Q: What does SevenNet-0 (machine-learned potential) give for NbSiC2 [P63mc]?
A: The arithmetic mean of the Voigt and Reuss shear moduli is 67.28 GPa, the VRH Young's modulus is 181.0 GPa, the elastic stiffness constant C11 is 300.8 GPa, the elastic stiffness constant C12 is 135.9 GPa, the elastic stiffness constant C13 is 139.7 GPa and the elastic stiffness constant C33 is 319.2 GPa.

Task: estimate the PBE result for AlScN2 [Cm] (-1.5% uniaxial deformation along [001]).
Answer: hole effective mass (harmonic mean over directions) 1.117 mₑ, strain energy Es 0.537 meV per atom and stress along the uniaxial loading direction (positive for tension) -0.793 GPa

Q: What does LDA give for Sr2RuTaO6 [P4/mmm] (+1.5% uniaxial strain along [110])?
A: The calculated bandgap energy is 0.00 eV.

Task: estimate the PBE+D3(BJ) result for GaAuSSe [P-6m2].
Answer: density 6.510 g/cm^3, avg. NN distance rNN 2.432 Å, lattice parameter a 3.903 Å, lattice constant c 14.61 Å and ⟨dNN⟩ (Au site, 4-fold coordination) 2.523 Å

Task: estimate the MACE-MPA-0 (machine-learned potential) result for Nb3TaC4 [Cmmm] (biaxial ε∥ = +2%, (001) plane).
Answer: volume 11.7 A^3/atom

Task: estimate the LDA result for NiFeSi2 [P21].
Answer: volume 10.5 A^3/atom

Task: estimate the PBE result for Sn2CN4 [Aea2].
Answer: hole effective mass (harmonic mean over directions) 2.791 mₑ

Q: What does PBE give for TiSiO4 [Cmmm] (+1.6% uniaxial deformation along [100]) (remark: without LO-TO splitting)?
A: The highest Γ-point phonon frequency is 819 cm-1.

Q: What does r²SCAN+D3(BJ) give for In4Te2SeS [P3m1] (remark: without LO-TO splitting)?
A: The highest Γ-point phonon frequency is 237 cm-1.

Task: estimate the LDA result for SnCa3I8 [P3m1] (biaxial ε∥ = -0.5%, (0001) plane).
Answer: calculated direct band gap 2.175 eV

Q: What does r2SCAN give for TiGeSi [Fdd2]?
A: The density of electronic states g(E) within roughly 0.2 eV on either side of the Fermi level is 0.337 states/eV per atom.

Task: estimate the PBE result for Mn2AlNbS6 [R3].
Answer: ΔHf -0.77 eV atom⁻¹

Task: estimate the PBE result for Co12Dy2P7 [P-6].
Answer: ΔHf -0.81 eV atom⁻¹

Q: What does PBEsol give for ZnPbTe2 [P3m1]?
A: The volume is 27.6 A^3/atom.

Task: estimate the SevenNet-l3i5 (machine-learned potential) result for GeSi4 [C2/m] (+2% uniaxial deformation along [010]).
Answer: strain energy Es 3.099 meV per atom and stress along the uniaxial loading direction (positive for tension) 2.357 GPa

Task: estimate the PBEsol result for CoPtB2 [P21/m].
Answer: density 12.43 g/cm^3, avg. NN distance rNN 2.014 Å, lattice parameter a 4.080 Å, lattice constant b 3.180 Å, lattice constant c 5.718 Å and β (conventional cell) 96.84 deg